Simulation summary

- Pb<sub>5</sub>GeCl<sub>12</sub> in C2/m: r²SCAN+rVV10 formation energy from the elements -1.28 eV per atom
- BaPdSe2 in Cmcm: r²SCAN+rVV10 formation energy from the elements -1.35 eV per atom
- BaYAgSe<sub>3</sub> in P2<sub>1</sub>/m: r²SCAN+rVV10 formation energy from the elements -1.81 eV per atom
- Hf<sub>2</sub>NbAu in P4/mmm: DFT-r2SCAN formation energy from the elements -0.29 eV per atom
- Ag<sub>3</sub>Cd<sub>4</sub> in Immm: DFT-r2SCAN formation energy from the elements -0.05 eV per atom
- Rb<sub>2</sub>UB<sub>2</sub>O<sub>7</sub> in C2/c: DFT-r2SCAN formation energy from the elements -2.79 eV per atom
- Sc<sub>4</sub>InN<sub>2</sub>S in P-6m2: DFT-r2SCAN formation energy from the elements -1.72 eV per atom
- SrAg<sub>2</sub>CrF<sub>8</sub> in P2/m: r²SCAN+U formation energy from the elements -2.58 eV per atom